DFT results

1. Ag(110) (Fm3̄m)/Li₂AgSb(110) (F4̄3m) interface, lattice match 2: r2SCAN+rVV10 shortest film–substrate distance 2.57 Å, interface dipole Δ 0.203 eV
2. MgMoO₄(110) (C2/m)/Si(111) (Fd3̄m) interface: r2SCAN+rVV10 shortest film–substrate distance 1.71 Å